Calculated properties

Si<sub>0.5</sub>Ge<sub>0.5</sub>(100)-(2×1) slab whose dimer atoms each carry one H, Cl atom (in Cl3Ti; bonded to Ti; one of 3 alike) of the adsorbed product of the step Si-H* + TiCl4 → Si-TiCl3* + HCl, surface coverage 0.82 nm⁻² / HSE06 ΔSCF on r²SCAN+rVV10 geometries (remark: its lab check passed, but had no case like this; one random arrangement of the alloy; the product may have lower forms; less sure, as electrons probably drifted into a level that the hole pulls down) / Cl 2p3/2 binding energy (referenced to the vacuum level of the adsorbate-free surface, calibrated to one measured line) 203.90 eV
clean monoclinic HfO<sub>2</sub>(-111) surface, Cl atom (in Cl3Si; bonded to Si, and to Hf of the surface; Cl-Si 2.15 Å, Cl-surface Hf 2.93 Å) of the adsorbed product of the step SiCl3* → SiCl2* + Cl* (earlier: Si2Cl6 dissociates at its bond to SiCl3; SiCl3 = trichlorosilyl), surface coverage 0.76 nm⁻² / r²SCAN ΔSCF on r²SCAN+rVV10 geometries (remark: its lab check passed, but had no case like this; the product may have lower forms) / Cl 2p3/2 binding energy (referenced to the vacuum level of the adsorbate-free surface, calibrated to one measured line) 204.24 eV